Relaxed structures from a DFT study of the etch step (*N)3SiF + Cl(g) → (*N)2SiClF + *N• (Cl• breaking the Si-N back bond, from the Si side) on amorphous Si3N4 with 4.3 F and 4.3 NH per nm²

They can include metastable forms, forms that only their symmetry keeps from distorting, and reference structures, such as a clean host or a free molecule. Many lattices were held, and may come from another functional. Learned potentials proposed many of the starting structures, and made any amorphous part.

A slab (1 Cl, 5 F, 18 H, 41 N and 31 Si atoms, net moment 1 μB), relaxed in r2SCAN+rVV10 with the first 39 atoms held:
96
Lattice="10.7284 0 0 0.5929 10.8538 0 0 0 22.5" pbc="T T F"
H 2.188 4.547 6
H 5.754 2.33 6.18
H 10.494 4.261 6.169
H 3.997 7.335 6.398
H 6.981 8.052 6.418
H 3.483 2.948 6.589
H 6.258 10.457 6.727
H 5.228 4.859 6.786
Si 1.007 4.577 6.898
H 1.956 8.568 7.009
H 10.335 1.802 7.179
N 3.734 6.919 7.282
Si 5.192 1.868 7.478
N 3.711 2.662 7.536
N 8.811 6.255 7.483
H 2.967 10.382 7.474
N 5.474 0.144 7.553
H 8.732 0.884 7.606
H 11.187 8.916 7.608
N 0.959 6.191 7.706
Si 7.428 7.49 7.714
N 8.138 0.096 7.828
Si 4.791 5.75 7.882
Si 2.231 7.385 7.867
N 10.335 8.554 8.019
N 1.193 3.546 8.275
Si 10.277 6.88 8.401
N 3.258 10.443 8.433
Si 10.619 2.415 8.501
N 6.178 6.616 8.522
Si 6.697 0.455 8.707
N 6.376 2.136 8.839
Si 2.889 3.427 8.774
Si 9.291 9.658 8.783
Si 8.696 4.95 8.914
N 7.897 8.588 8.904
N 9.094 3.269 8.985
N 3.942 4.813 9.137
N 2.371 7.853 9.543
Si 2.279 0.791 9.639
N 0.557 1.136 9.557
Si 3.496 9.256 9.636
Si 7.461 3.058 9.806
N 9.803 5.967 9.795
N 7.264 4.755 9.853
N 3.071 2.277 10.013
N 5 8.641 10.021
Si 6.662 8.912 10.049
Si 6.432 6.208 10.207
N 9.672 10.424 10.299
N 7.126 10.531 10.354
Si 3.931 5.093 10.835
N 3.444 10.556 10.828
Si 10.499 0.288 10.869
Si 1.983 7.079 11.142
N 7.11 7.561 11.057
N 5.017 6.297 11.232
N 2.313 5.332 11.347
N 7.668 2.579 11.434
Si 10.06 5.796 11.46
Si 8.456 10.319 11.518
Si 3.697 2.448 11.615
N 4.682 3.8 11.618
Si 4.698 7.941 11.625
N 0.39 7.123 11.747
N 10.516 4.145 11.843
N 0.963 9.828 11.767
N 10.267 1.52 11.995
N 4.802 1.258 12.166
Si 9.302 2.878 12.197
N 3.044 8.046 12.15
Si 4.494 10.661 12.227
Si 1.442 4.178 12.399
N 8.977 8.875 12.428
Si 6.475 1.785 12.491
H 5.01 4.085 12.537
N 8.743 6.029 12.537
Si 7.946 7.513 12.514
Si 10.674 8.619 12.509
N 2.302 2.667 12.643
N 5.403 9.229 12.56
N 7.45 0.44 12.859
Si 2.188 9.439 12.932
H 8.744 5.465 13.379
N 3.214 10.748 13.439
H 5.544 9.087 13.556
F 8.913 3.127 13.72
H 7.53 0.006 13.768
F 6.279 2.738 13.751
F 7.06 7.531 13.846
Si 2.167 1.492 13.93
F 1.393 4.847 13.851
N 0.931 8.795 13.935
F 0.724 1.503 14.565
H 1.054 8.088 14.647
Cl 3.428 2.051 15.434

A slab (1 Cl, 5 F, 18 H, 41 N and 31 Si atoms, net moment 1 μB), relaxed in r2SCAN+rVV10 with the first 39 atoms held:
96
Lattice="10.7284 0 0 0.5929 10.8538 0 0 0 22.5" pbc="T T F"
H 2.188 4.547 6
H 5.754 2.33 6.18
H 10.494 4.261 6.169
H 3.997 7.335 6.398
H 6.981 8.052 6.418
H 3.483 2.948 6.589
H 6.258 10.457 6.727
H 5.228 4.859 6.786
Si 1.007 4.577 6.898
H 1.956 8.568 7.009
H 10.335 1.802 7.179
N 3.734 6.919 7.282
Si 5.192 1.868 7.478
N 3.711 2.662 7.536
N 8.811 6.255 7.483
H 2.967 10.382 7.474
N 5.474 0.144 7.553
H 8.732 0.884 7.606
H 11.187 8.916 7.608
N 0.959 6.191 7.706
Si 7.428 7.49 7.714
N 8.138 0.096 7.828
Si 4.791 5.75 7.882
Si 2.231 7.385 7.867
N 10.335 8.554 8.019
N 1.193 3.546 8.275
Si 10.277 6.88 8.401
N 3.258 10.443 8.433
Si 10.619 2.415 8.501
N 6.178 6.616 8.522
Si 6.697 0.455 8.707
N 6.376 2.136 8.839
Si 2.889 3.427 8.774
Si 9.291 9.658 8.783
Si 8.696 4.95 8.914
N 7.897 8.588 8.904
N 9.094 3.269 8.985
N 3.942 4.813 9.137
N 2.371 7.853 9.543
N 0.55 1.172 9.541
Si 2.275 0.806 9.606
Si 3.455 9.268 9.653
Si 7.494 3.032 9.819
N 9.798 5.961 9.797
N 7.27 4.737 9.886
N 3.093 2.269 9.998
N 4.966 8.653 10.042
Si 6.632 8.916 10.042
Si 6.421 6.197 10.213
N 7.123 10.531 10.349
N 9.647 10.514 10.309
Si 10.536 0.318 10.848
Si 3.918 5.079 10.832
N 3.39 10.579 10.809
Si 1.961 7.071 11.128
N 7.053 7.581 11.078
N 5.005 6.281 11.229
N 2.291 5.316 11.288
N 0.874 9.626 11.288
N 7.779 2.425 11.416
Si 10.032 5.747 11.469
Si 8.428 10.313 11.539
Si 3.646 2.43 11.638
Si 4.686 7.928 11.64
N 4.626 3.785 11.66
N 10.492 4.089 11.834
N 0.385 7.047 11.769
N 4.725 1.234 12.219
Si 9.415 2.726 12.242
N 3.02 7.971 12.188
N 10.461 1.323 12.256
Si 1.43 4.193 12.346
N 9.003 8.854 12.343
Si 4.327 10.676 12.261
Si 10.714 8.62 12.357
Si 6.437 1.719 12.483
N 8.708 6.013 12.527
Si 7.955 7.517 12.498
N 2.183 2.632 12.56
H 4.97 4.075 12.57
N 5.262 9.261 12.612
N 7.354 0.358 12.899
Si 1.256 1.297 13.214
H 8.646 5.415 13.343
N 2.904 10.75 13.324
Si 2.5 9.045 13.539
H 5.541 9.128 13.577
F 6.292 2.755 13.684
F 8.971 3.009 13.743
F 1.42 4.869 13.791
F 7.088 7.606 13.839
N 0.82 8.887 13.833
H 8.022 10.779 13.807
F 0.773 1.673 14.672
H 0.559 8.412 14.687
Cl 3.468 8.383 15.232

A slab (1 Cl, 5 F, 18 H, 41 N and 31 Si atoms, net moment 1 μB), relaxed in r2SCAN+rVV10 with the first 39 atoms held:
96
Lattice="10.7284 0 0 0.5929 10.8538 0 0 0 25" pbc="T T F"
H 2.188 4.547 6
H 5.754 2.33 6.18
H 10.494 4.261 6.169
H 3.997 7.335 6.398
H 6.981 8.052 6.418
H 3.483 2.948 6.589
H 6.258 10.457 6.727
H 5.228 4.859 6.786
Si 1.007 4.577 6.898
H 1.956 8.568 7.009
H 10.335 1.802 7.179
N 3.734 6.919 7.282
Si 5.192 1.868 7.478
N 3.711 2.662 7.536
N 8.811 6.255 7.483
H 2.967 10.382 7.474
N 5.474 0.144 7.553
H 8.732 0.884 7.606
H 11.187 8.916 7.608
N 0.959 6.191 7.706
Si 7.428 7.49 7.714
N 8.138 0.096 7.828
Si 4.791 5.75 7.882
Si 2.231 7.385 7.867
N 10.335 8.554 8.019
N 1.193 3.546 8.275
Si 10.277 6.88 8.401
N 3.258 10.443 8.433
Si 10.619 2.415 8.501
N 6.178 6.616 8.522
Si 6.697 0.455 8.707
N 6.376 2.136 8.839
Si 2.889 3.427 8.774
Si 9.291 9.658 8.783
Si 8.696 4.95 8.914
N 7.897 8.588 8.904
N 9.094 3.269 8.985
N 3.942 4.813 9.137
N 2.371 7.853 9.543
Si 2.277 0.791 9.639
N 0.555 1.138 9.562
Si 3.495 9.255 9.636
Si 7.46 3.057 9.804
N 9.803 5.967 9.794
N 7.265 4.755 9.853
N 3.068 2.277 10.013
N 5.001 8.641 10.021
Si 6.663 8.911 10.05
Si 6.433 6.208 10.207
N 9.673 10.426 10.301
N 7.126 10.531 10.353
Si 3.932 5.093 10.835
N 3.442 10.554 10.828
Si 10.497 0.292 10.876
Si 1.984 7.079 11.143
N 7.113 7.56 11.056
N 5.018 6.296 11.233
N 2.314 5.332 11.348
N 7.666 2.575 11.43
Si 10.063 5.797 11.459
Si 8.455 10.32 11.519
Si 3.698 2.449 11.613
N 4.686 3.799 11.613
Si 4.698 7.939 11.624
N 0.39 7.126 11.744
N 10.519 4.145 11.84
N 0.963 9.834 11.775
N 10.265 1.524 12.006
N 4.802 1.255 12.159
Si 9.297 2.884 12.192
N 3.045 8.047 12.151
Si 4.498 10.657 12.221
Si 1.444 4.177 12.403
N 8.977 8.876 12.431
Si 6.471 1.785 12.489
H 5.013 4.084 12.533
N 8.747 6.031 12.538
Si 7.947 7.513 12.514
Si 10.675 8.621 12.511
N 5.408 9.226 12.557
N 2.31 2.671 12.655
N 7.451 0.443 12.861
Si 2.19 9.441 12.936
H 8.743 5.462 13.376
N 3.225 10.741 13.442
H 5.543 9.086 13.554
F 6.265 2.734 13.75
F 8.884 3.159 13.706
F 1.391 4.86 13.848
F 7.058 7.529 13.844
H 8.107 10.851 13.765
N 0.934 8.791 13.937
Si 2.248 1.498 13.953
H 1.058 8.08 14.645
F 3.42 1.902 14.949
Cl 0.55 1.574 15.04
